When the (10-10) surface of SrPt2Ge in P63/mmc (3.8 Å film) is calculated with PBEsol, the theoretical band gap E_g is 0.0 eV. When In5N3As2(11-20) surface in No. 166 (5.2 Å thick) is calculated with HSE06, the theoretical band gap E_g is 0.3 eV. We ran HSE12 on Li2HgSiSe4 in I-42m and found that its theoretical band gap E_g is 2.5 eV. When Y5PtZn4 intermetallic in No. 123 is calculated with HSE06, the theoretical band gap E_g is 0.0 eV. We ran HSE06 on SnSr6GeO2 in No. 44 and found that its theoretical band gap E_g is 0.4 eV. We ran HSE06 on AgAu5 intermetallic in No. 2 and found that its theoretical band gap E_g is 0.0 eV. We ran r2SCAN on Hf2NbGa in P4/mmm and found that its theoretical band gap E_g is 0.0 eV. We ran r2SCAN+SOC on the (101) face of silver mercury bromide (Ag2HgBr4) in No. 121 (16.1 Å thick) and found that its theoretical band gap E_g is 1.7 eV. We ran WC on Sc4FeRuPd2 intermetallic in No. 123 and found that its theoretical band gap E_g is 0.0 eV. We ran HSE06 on a (100) film of BaAuSn (about 10 Å thick (on the ordered crystal's own axes), with Pb for the outermost Sn) and found that its theoretical band gap E_g is 0.0 eV. When chalcopyrite SnZnN2(110) surface (10.0 Å thick) is calculated with HSE12, the theoretical band gap E_g is 1.7 eV. When a sheet of HfNbS2Te2 in P2/m (1 layer) is calculated with PBEsol+DMFT, the theoretical band gap E_g is 0.0 eV. When Fe4Pt2Ni intermetallic in No. 107 is calculated with r2SCAN, the theoretical band gap E_g is 0.0 eV. When silver scandium aluminum oxide (Ag3ScAl2O6) in No. 12 is calculated with HISS, the theoretical band gap E_g is 3.7 eV. We ran PBEsol on the (110) face of Hf4MoPd3 intermetallic in No. 123 (9.2 Å thick) and found that its theoretical band gap E_g is 0.0 eV. We ran rVV10 on WMo2S6 in Cm and found that its theoretical band gap E_g is 0.9 eV.